Calculated properties

When Rh4Zn2GaGe (P4/mmm) is calculated with r2SCAN, the resistivity times mean free path along worst axis is 21.5 ×10⁻¹⁶ Ω m². We ran r2SCAN on SrY2Au2 (P4/mbm, no. 127) and found that its resistivity times mean free path along worst axis is 23.3 ×10⁻¹⁶ Ω m². We ran r2SCAN+rVV10 on Y8GeBi3Te4 (R-3m, no. 166) and found that its resistivity times mean free path along worst axis is 23.5 ×10⁻¹⁶ Ω m². We ran r2SCAN on Ac2Fe2Si2C (C2/m, no. 12) and found that its resistivity times mean free path along worst axis is 194 ×10⁻¹⁶ Ω m².